r2SCAN shifted to the HSE06 gap predicts that Li2RuH6 [Immm] has a refractive index at 589 nm (along a) of 3.08, a refractive index at 589 nm (along b) of 2.32 and a refractive index at 589 nm (along c) of 2.33.
r2SCAN shifted to the HSE06 gap gives Cd(SH)Cl [Pmn2_1] a refractive index at 589 nm (along a) of 2.09, a refractive index at 589 nm (along b) of 2.07 and a refractive index at 589 nm (along c) of 2.09.
r2SCAN+U shifted to the HSE06 gap gives Li4NiTiO6 [C2] a refractive index at 589 nm (perpendicular to the ab plane) of 2.32, a refractive index at 589 nm (along b) of 2.54 and a refractive index at 589 nm (along a) of 2.55.
r2SCAN shifted to the HSE06 gap predicts that CuV(PO4)2 [P2_1/m] has a refractive index at 589 nm (along a) of 1.95, a refractive index at 589 nm (along c) of 2.01 and a refractive index at 589 nm (along b) of 2.14.
r2SCAN shifted to the HSE06 gap gives Na3Er3ZrS8 [R-3m] a refractive index at 589 nm (across c) of 2.51 and a refractive index at 589 nm (along c) of 2.28.
r2SCAN+rVV10 shifted to the HSE06 gap predicts that Cs3LaDy2Se6 [C2/m] has a refractive index at 589 nm (perpendicular to the ab plane) of 2.34, a refractive index at 589 nm (along b) of 2.44 and a refractive index at 589 nm (along a) of 2.44.
r2SCAN+rVV10 shifted to the HSE06 gap gives Tl3TaSe2S2 [Fmm2] a refractive index at 589 nm (along a) of 2.98, a refractive index at 589 nm (along b) of 2.99 and a refractive index at 589 nm (along c) of 3.00.
r2SCAN shifted to the HSE06 gap gives Li3Ho2ErSe6 [C2/m] a refractive index at 589 nm (perpendicular to the ab plane) of 2.53, a refractive index at 589 nm (along b) of 2.68 and a refractive index at 589 nm (along a) of 2.68.
r2SCAN shifted to the HSE06 gap predicts that BaCd(SO4)2 [C2/m] has a refractive index at 589 nm (at 5° from a) of 1.61, a refractive index at 589 nm (along b) of 1.63 and a refractive index at 589 nm (nearly perpendicular to the ab plane) of 1.65.
r2SCAN shifted to the HSE06 gap gives Ag2Sc2SnS6 [C2/m] a refractive index at 589 nm (along c) of 2.85, a refractive index at 589 nm (perpendicular to the bc plane) of 3.14 and a refractive index at 589 nm (along b) of 3.19.
r2SCAN+rVV10 shifted to the HSE06 gap gives Ag2MgSnTe4 [I-42m] a refractive index at 589 nm (across c) of 2.79 and a refractive index at 589 nm (along c) of 3.44.
r2SCAN shifted to the HSE06 gap predicts that Y2Zr2O7 [C2/m] has a refractive index at 589 nm (perpendicular to the ab plane) of 1.85, a refractive index at 589 nm (along b) of 1.87 and a refractive index at 589 nm (along a) of 1.89.
r2SCAN+U+rVV10 shifted to the HSE06 gap gives ScCrI6 [P-31m] a refractive index at 589 nm (across c) of 2.64 and a refractive index at 589 nm (along c) of 2.82.
r2SCAN+rVV10 shifted to the HSE06 gap predicts that KNiPS4 [P4_2/mnm] has a refractive index at 589 nm (across c) of 2.15 and a refractive index at 589 nm (along c) of 1.95.
r2SCAN+rVV10 shifted to the HSE06 gap gives Na3LaCe2Se6 [C2/m] a refractive index at 589 nm (perpendicular to the ab plane) of 2.14, a refractive index at 589 nm (along b) of 2.27 and a refractive index at 589 nm (along a) of 2.27.
r2SCAN+rVV10 shifted to the HSE06 gap gives C20H44N4NiO4P2S4 [P-1] a refractive index at 589 nm (at 33° from c) of 1.56, a refractive index at 589 nm (at 45° from b) of 1.66 and a refractive index at 589 nm (at 46° from b) of 1.72.